rev-vdW-DF2 + harmonic transition-state theory predicts that subsurface C migration toward the (10-11) surface of Ru (C coverage 1.5 nm⁻², lowest-energy subsurface site (depth ≤ 2.15 Å) → lowest-energy adsorption site) (remark: this method missed its lab check) has a log₁₀ rate constant (s⁻¹) at 200 °C of 12.6, a log₁₀ rate constant (s⁻¹) at 300 °C of 12.7 and a log₁₀ rate constant (s⁻¹) at 400 °C of 12.7. transition-state theory on r²SCAN+rVV10 predicts that the reaction Si-O + NH3 → Si-NH2 + H-O of one molecule with one Si-O bond in amorphous ZrSiO4 (at one 1.67 Å bond picked for a low transition state, with the attacked Si bonded to 4 O, and the leaving O to 1 Si and 2 Zr at angles of 98° and 105° to the bond) (remark: not checked against measurements; a learned potential made the glass; other bonds change too; may be several orders of magnitude too high; the search is unsure in glasses with a metal; includes the molecule's move from another atom, where it may react more easily; a higher saddle may lie on the way; no tunnelling or back reaction) has a log10 of the first-order rate constant in s⁻¹ at 25 °C for a molecule adjacent to the bond of -4.3.